Computed values

According to PBEsol, the (010) facet of In2La3 [Immm] (3.7 Å thick layer) has a density of states within about 0.2 eV of the Fermi level of 2.098 states/eV per atom.
At the HSE12s level, Ge7Si2Sn5 [R3m] shows a density of states within about 0.4 eV of the Fermi level of 0.045 states/eV per atom.